DFT results

According to LDA, the scandium nickel arsenide ScNi₄As₂ [No. 136] has an average DOS within approximately ±0.4 eV of the Fermi level of 0.753 states/eV per atom.
At the vdW-DF-cx+SOC level, FeB2 [P6/mmm] shows an average DOS within approximately ±0.4 eV of the Fermi level of 0.666 states/eV per atom, a maximum atom-resolved spin moment of 0.557 Bohr magnetons and a largest orbital moment magnitude on any atom of 0.015 Bohr magnetons.
At the GGA-PBEsol level, the hafnium germanide HfGe [No. 62] (same cell size and shape as HfSi) shows an average DOS within approximately ±0.4 eV of the Fermi level of 0.246 states/eV per atom, an arithmetic mean of the Voigt and Reuss shear moduli of 94.77 GPa, a Hill-averaged Young's modulus of 243.1 GPa, a Poisson's ratio from the Hill-averaged bulk and shear moduli of 0.283, a longitudinal acoustic velocity (polycrystalline average) of 5.003 km/s and a speed of sound (shear waves, polycrystal) of 2.753 km/s.
According to LAK, the tantalum vanadium boride Ta₄VB₆ [No. 65] has an average DOS within approximately ±0.4 eV of the Fermi level of 0.288 states/eV per atom.
At the LDA level, the rubidium lithium nickel fluoride Rb₂LiNiF₆ [No. 225] (magnetic ordering: ferromagnetic) shows an average DOS within approximately ±0.4 eV of the Fermi level of 0.271 states/eV per atom, a spin polarisation near the Fermi level of 91.07 % and a maximum atom-resolved spin moment of 0.769 Bohr magnetons.
At the TM level, intermetallic Ag₅Cu₂Au [No. 38] shows an average DOS within approximately ±0.4 eV of the Fermi level of 0.277 states/eV per atom.
According to HSE, intermetallic NbCo₂ [No. 194] (under biaxial strain of +1.6% in the (0001) plane) (remark: doubtful: the cells may be in different spin or electronic states, so their differences needn't come from the stated change) has an average DOS within approximately ±0.4 eV of the Fermi level of 0.546 states/eV per atom, a spin polarisation near the Fermi level of -14.05 % and a maximum atom-resolved spin moment of 2.128 Bohr magnetons.
According to r2SCAN-L, WTiCrC3 [P3m1] has an average DOS within approximately ±0.4 eV of the Fermi level of 0.525 states/eV per atom, a spin polarisation near the Fermi level of 18.62 % and a maximum atom-resolved spin moment of 0.397 Bohr magnetons.
At the LDA level, intermetallic In₅MnPt₆ [No. 71] shows an average DOS within approximately ±0.4 eV of the Fermi level of 0.442 states/eV per atom, a spin polarisation near the Fermi level of -7.57 % and a maximum atom-resolved spin moment of 3.739 Bohr magnetons.
At the GGA-PBEsol level, intermetallic Zr₁₂In₂SnBi [No. 202] (remark: doubtful: the average over energy may be far from the value at the Fermi level itself, and can even change the other way) shows an average DOS within approximately ±0.4 eV of the Fermi level of 1.221 states/eV per atom.
At the vdW-DF-C09 level, Al₈AsPS₄ [No. 38] shows an average DOS within approximately ±0.4 eV of the Fermi level of 0.237 states/eV per atom.
At the r2SCAN+SOC level, the hafnium niobium oxide Hf₃NbO₈ [No. 65] shows an average DOS within approximately ±0.4 eV of the Fermi level of 0.410 states/eV per atom.